{"compound": "nickel (110) surface, bare before adsorption, with 8.8 × 10¹⁴ H atoms/cm² adsorbed", "system": "removal of one surface atom as Ni(g), lateral cell area of 0.68 nm²", "method": "RPBE//r²SCAN+rVV10", "remark": "not checked against measurements; an upper bound; its electronic state is in doubt", "removal energy of the most easily removed site found, with surface species providing any ligands [eV]": 4.30}
{"compound": "4H-SiC(0001), with one H on each top Si atom, after adsorbing 6.1 O per nm²", "system": "removal of one surface atom as Si(g), lateral cell area of 0.98 nm²", "method": "RPBE//r²SCAN+rVV10", "remark": "not checked against measurements; a rebuilt layer, which a real surface needn't reach; an upper bound; on the hexagonally stacked one of this polytype's two terraces; this coverage is unstable against its neighbours, or a lower structure was missed", "removal energy of the most easily removed site found, with surface species providing any ligands [eV]": 10.22}
{"compound": "initially clean m-HfO2(001) with 11.4 HF/nm² adsorbed (rearranged structure)", "system": "removal of one surface atom as HfF4(g), lateral cell area of 1.05 nm²", "method": "rev-vdW-DF2//r²SCAN+rVV10", "remark": "not checked against measurements; a rebuilt layer, which a real surface needn't reach; an upper bound", "removal energy of the most easily removed site found, with surface species providing any ligands [eV]": 3.74}
{"compound": "Si(111), with one H on each top Si atom, after adsorbing 0.9 HCl per nm²", "system": "removal of one surface atom as SiCl(g), 1.15 nm² cell", "method": "HSE06//r²SCAN+rVV10", "remark": "not checked against measurements; a rebuilt layer, which a real surface needn't reach; an upper bound", "removal energy of the most easily removed site found, with surface species providing any ligands [eV]": 6.26}